## CaPd5 in P6/mmm, (10-10) surface, ending in Pd over 2 Pd and, on the other side, ending in CaPd over Pd
r²SCAN results
mean surface excess energy per unit area: 1.38 J/m²
directionally averaged mean tensile surface stress f: 0.5 N/m

## (0001) hexagonal perovskite Ba3NiIr2O9 surface, top layer Ni, then BaO3 and, on the other side, top layer BaO3, then Ir
r²SCAN results
mean surface excess energy per unit area: 0.85 J/m²
directionally averaged mean tensile surface stress f: -0.8 N/m

## gallium chromium tin oxide GaCrSnO6 in P4_2nm, (101)-oriented surface, top layer O, then Cr and, on the other side, top layer O, then GaO
r²SCAN results
mean surface excess energy per unit area: 1.05 J/m²
directionally averaged mean tensile surface stress f: -1.7 N/m

## (10-11) triple perovskite barium nickel niobate surface, top layer half a layer of NiO2, then BaO
r2SCAN+U results
mean surface excess energy per unit area: 1.18 J/m²
filled surface-state level above Ev: 0.16 eV
energy separation of unfilled surface states below the conduction-band bottom: 0.80 eV
directionally averaged mean tensile surface stress f: -0.5 N/m